DFT results

With LDA, we obtain for ordered MgGe0.5Si0.5O3 (space group #14) a reciprocal of the direction-averaged inverse hole effective mass of 1.512 mₑ.
Calculations on Sr2AgSbO6 (space group #87) with r2SCAN (remark: doubtful) yield a reciprocal of the direction-averaged inverse hole effective mass of 1.002 mₑ.
With r²SCAN+rVV10, we obtain for a two-dimensional (2D) nanosheet of ordered W0.5Mo0.5Se0.5Te1.5 (space group #31) (1 layer thick) a reciprocal of the direction-averaged inverse hole effective mass of 0.539 mₑ.
Calculations on AlSiS3 (space group #162) with rev-vdW-DF2 yield a reciprocal of the direction-averaged inverse hole effective mass of 1.217 mₑ, a Voigt–Reuss–Hill shear modulus of 22.86 GPa, an aggregate Young's modulus Y (VRH) of 57.87 GPa, an elastic stiffness coefficient c11 of 162.4 GPa, an elastic stiffness coefficient c12 of 39.57 GPa and an elastic stiffness coefficient c13 of 7.81 GPa.
With PBEsol, we obtain for In10AlGaP12 (space group #8) a reciprocal of the direction-averaged inverse hole effective mass of 0.157 mₑ and a ΔH_mix relative to In5AlP6 (Pm) and In5GaP6 (Pm) of 0.147 meV atom⁻¹.
With mBEEF, we obtain for Y3Sc3In2N8 (space group #10) a reciprocal of the direction-averaged inverse hole effective mass of 0.497 mₑ.
Calculations on Cs2Zn2STe2 (space group C2/m) with r2SCAN yield a reciprocal of the direction-averaged inverse hole effective mass of 0.591 mₑ.
Calculations on MgP2 (space group #33) with r2SCAN yield a reciprocal of the direction-averaged inverse hole effective mass of 0.850 mₑ, a Voigt–Reuss–Hill shear modulus of 25.18 GPa, an aggregate Young's modulus Y (VRH) of 66.22 GPa, a νH of 0.315, a longitudinal sound velocity vl (polycrystalline) of 6.699 km/s and an isotropic aggregate VS of 3.481 km/s.
With HSE06, we obtain for ordered GaP0.25As0.5Sb0.25 (space group #82) a reciprocal of the direction-averaged inverse hole effective mass of 0.143 mₑ.
Calculations on CaBiSbO4 (space group #8) with mBEEF yield a reciprocal of the direction-averaged inverse hole effective mass of 2.147 mₑ and a ΔH_mix relative to CaBi2O4 (C2/m) and CaSb2O4 (C2/m) of 15.93 meV atom⁻¹.
Calculations on NaAlSe2 (space group C2/m) with optB88-vdW yield a reciprocal of the direction-averaged inverse hole effective mass of 1.585 mₑ.
With r2SCAN, we obtain for tricalcium aluminate (space group #139) a reciprocal of the direction-averaged inverse hole effective mass of 1.038 mₑ.
With AM05, we obtain for Zn6SnO8 (space group #225) a reciprocal of the direction-averaged inverse hole effective mass of 0.814 mₑ.
Calculations on CaZn2TeO6 (space group #146) with PBEsol yield a reciprocal of the direction-averaged inverse hole effective mass of 3.330 mₑ, a Voigt–Reuss–Hill shear modulus of 52.42 GPa, an aggregate Young's modulus Y (VRH) of 139.6 GPa, an elastic stiffness coefficient c11 of 234.1 GPa, an elastic stiffness coefficient c12 of 123.0 GPa and an elastic stiffness coefficient c13 of 86.47 GPa.
With SOGGA, we obtain for RaMgPH (space group P3m1) a reciprocal of the direction-averaged inverse hole effective mass of 0.610 mₑ.
Calculations on MgCd2SSe2 (space group #44) with r2SCAN (remark: doubtful) yield a reciprocal of the direction-averaged inverse hole effective mass of 0.406 mₑ.
Calculations on CuSbSeTe (space group #12) with rev-vdW-DF2 (remark: doubtful: the gap is so narrow that the bands may be inverted) yield a reciprocal of the direction-averaged inverse hole effective mass of 0.447 mₑ.
With HISS, we obtain for a two-dimensional (2D) nanosheet of neptunyl(VI) fluoride (space group #166) (1 layer thick) a reciprocal of the direction-averaged inverse hole effective mass of 4.471 mₑ and a largest local magnetic moment (spin contribution) of 0.821 μB.
Calculations on Cs6K4CuAgSb4 (space group #10) with r2SCAN (remark: doubtful) yield a reciprocal of the direction-averaged inverse hole effective mass of 1.283 mₑ.
With PBEsol, we obtain for Gd3CuO6 (space group #2) a reciprocal of the direction-averaged inverse hole effective mass of 1.418 mₑ, a Voigt–Reuss–Hill shear modulus of 56.76 GPa, an aggregate Young's modulus Y (VRH) of 149.4 GPa, a largest local magnetic moment (spin contribution) of 6.845 μB, a νH of 0.316 and a longitudinal sound velocity vl (polycrystalline) of 5.129 km/s.
With r2SCAN, we obtain for a two-dimensional (2D) nanosheet of lead monoxide (space group #186) (4 monolayers) a reciprocal of the direction-averaged inverse hole effective mass of 2.617 mₑ.
Calculations on a two-dimensional (2D) nanosheet of Ag2CdP2S6 (space group #15) (1 layer thick) with r²SCAN+D3(BJ) (remark: doubtful) yield a reciprocal of the direction-averaged inverse hole effective mass of 0.527 mₑ.
With PBEsol, we obtain for Ba3CaTe2Se2 (space group Cmmm) a reciprocal of the direction-averaged inverse hole effective mass of 0.355 mₑ and a ΔH_mix relative to Ba3CaSe4 (Cmmm) and Ba3CaTe4 (Cmmm) of 50.10 meV atom⁻¹.
With HSE06, we obtain for ordered Ba1.5Sr1.5TaN3 (space group #6) (remark: doubtful) a reciprocal of the direction-averaged inverse hole effective mass of 1.092 mₑ.
Calculations on MoOBr3Cl (space group #1) with rev-vdW-DF2 (remark: doubtful) yield a reciprocal of the direction-averaged inverse hole effective mass of 1.967 mₑ.
Calculations on Sn5CdTe3Se3 (space group #1) with r2SCAN yield a reciprocal of the direction-averaged inverse hole effective mass of 0.173 mₑ.
Calculations on boron antimonide (space group #136) with PBEsol yield a reciprocal of the direction-averaged inverse hole effective mass of 0.280 mₑ.
Calculations on Cs3RbNa2As2 (space group P3m1) with PBEsol yield a reciprocal of the direction-averaged inverse hole effective mass of 2.286 mₑ, a Voigt–Reuss–Hill shear modulus of 7.41 GPa, an aggregate Young's modulus Y (VRH) of 18.49 GPa, an elastic stiffness coefficient c11 of 27.58 GPa and an elastic stiffness coefficient c12 of 10.49 GPa.
Calculations on Li3AgBi4Zr2O8Se4 (space group #21) with PBEsol (remark: doubtful) yield a reciprocal of the direction-averaged inverse hole effective mass of 0.601 mₑ.
With LMBJ, we obtain for ordered In0.4Al0.6P0.8As0.2 (space group #44) a reciprocal of the direction-averaged inverse hole effective mass of 0.456 mₑ.
With PBEsol, we obtain for AuInTe2 (space group #121) a reciprocal of the direction-averaged inverse hole effective mass of 0.375 mₑ, a Voigt–Reuss–Hill shear modulus of 7.08 GPa, an aggregate Young's modulus Y (VRH) of 18.85 GPa, an elastic stiffness coefficient c11 of 31.65 GPa and an elastic stiffness coefficient c12 of 28.44 GPa.
Calculations on Sn3Sb6Te11Se (space group #8) with LDA (remark: doubtful: the gap is so narrow that the bands may be inverted) yield a reciprocal of the direction-averaged inverse hole effective mass of 0.129 mₑ.